Calculated properties

r²SCAN gives a N<sub>O</sub>-Vac<sub>O</sub> pair in m-HfO<sub>2</sub> (charge +1, on the O site with 3 Hf at 2.04 to 2.14 Å and the O site with 4 Hf at 2.14 to 2.25 Å, atom: N with 4 Hf at 2.07 to 2.29 Å and 1 O at 2.64 Å, part of the defect) a Bader charge of N (ground state) of -1.74 e. r²SCAN predicts that the point defect Na<sub>Al</sub> in 2H-AlN (in the q = -2 charge state) has a Bader charge of N (mean over 4 atoms 2.2 Å from the defect's centre) of -2.36 e, a Bader charge of Al (mean over 12 atoms 3.1 Å from the defect's centre) of 2.41 e and a Bader charge of N (one atom 3.1 Å from the defect's centre) of -2.42 e. r²SCAN predicts that a Ge<sub>Ga</sub>-H<sub>i</sub> pair in wurtzite GaN (#186) (charge 0, atom: N with 4 Ga at 1.93 to 1.96 Å, 2.4 Å from the defect) has a Bader charge of N (ground state) of -1.61 e and a change in the Bader charge of N (from the perfect crystal) of 0.00 e. r²SCAN gives Al on Si's site in Si2N2O (Cmc21) (charge -1, atom: N with 2 Si at 1.68 Å and 1 Al at 1.83 Å, 1.8 Å from the defect) a Bader charge of N (ground state) of -2.31 e and a change in the Bader charge of N (from the perfect crystal) of 0.00 e. r²SCAN gives the point defect Vac<sub>N</sub> in BN (#216) (charge -1, atom: N with 4 B at 1.54 to 1.56 Å, 2.6 Å from the defect) (remark: the vacancy's electrons may be shared out unevenly) a Bader charge of N (ground state) of -2.23 e and a change in the Bader charge of N (from the perfect crystal) of -0.04 e. r²SCAN predicts that a Mg<sub>Si</sub>-Vac<sub>N</sub> pair in β-Si<sub>3</sub>N<sub>4</sub> (#176) (charge +1, on the N site with 3 Si at 1.73 Å, atom: N with 2 Si at 1.65 to 1.66 Å and 1 Mg at 1.90 Å, 1.9 Å from the defect) has a Bader charge of N (ground state) of -2.29 e and a change in the Bader charge of N (from the perfect crystal) of 0.02 e. r²SCAN on r²SCAN+rVV10 geometries predicts that a surface N atom (bonded to 5 Ti, and to Si of the adsorbate; level with the adsorbate-free surface's top heavy atom) beside intact adsorbed SiF4 on clean TiN(100) (adsorbate coverage of 0.86 per nm²) has a Bader charge of N (ground state) of -2.05 e and a Bader charge of N (with the core hole, counting its charge) of -1.63 e. r²SCAN gives interstitial N (N<sub>i</sub>) diffusion in RhAl (#221) (rate-limiting transition state for 3D diffusion, N with 2 Al and 2 Rh neighbors) a Bader charge of N of -1.82 e and a Bader volume of N of 10.7 Å³. r²SCAN on r²SCAN+rVV10 geometries predicts that an N atom (in C8H21HfN2O; bonded to 2 C and Hf; one of 2 alike) of the adsorbed product of the step O-Hf(NEt2)3* + H2O → O-Hf(NEt2)2(OH)* + HNEt2 (earlier: Hf(NEt2)4 binds at O-H and loses NEt2 as HNEt2) on (101) surface of α-cristobalite SiO<sub>2</sub> with a single-silanol density of 4.9 nm⁻² (adsorbate coverage of 0.61 per nm²) (remark: the product may have lower forms) has a Bader charge of N (ground state) of -1.29 e, a Bader charge of N (with the core hole, counting its charge) of -1.20 e, an adsorbate's gain of Bader electrons with the core hole (which overstates the charge transfer) of 0.11 and a range of the initial-state N 1s shifts over the like atoms (highest less lowest) of 0.24 eV. r²SCAN on r²SCAN+rVV10 geometries predicts that an N atom (in C2H6N; bonded to 2 C, and to 2 Mo of the surface) of reacted Hf(NMe2)4 (split into C6H18HfN3 (on Mo and O) and C2H6N (on Mo)) on Mo(110), with half a layer of O in threefold hollows (2×1) (coverage 0.89 per nm²) (remark: other products may be lower) has a Bader charge of N (ground state) of -1.19 e, a Bader charge of N (with the core hole, counting its charge) of -1.17 e and an adsorbate's gain of Bader electrons with the core hole (which overstates the charge transfer) of 0.61. r²SCAN gives interstitial N (N<sub>i</sub>) diffusion in Hf (#194) (at the top of the highest barrier on the 3D diffusion pathway, 3 Hf neighboring N) a Bader charge of N of -1.74 e and a Bader volume of N of 12.7 Å³. r²SCAN on r²SCAN+rVV10 geometries predicts that an N atom (bonded to C and Ta) of gaseous (tert-butylimido)tris(ethylmethylamido)tantalum (Ta(NtBu)(NEtMe)3) (free gas-phase molecule) has a Bader charge of N (ground state) of -1.30 e and a Bader charge of N (with the core hole, counting its charge) of -1.15 e.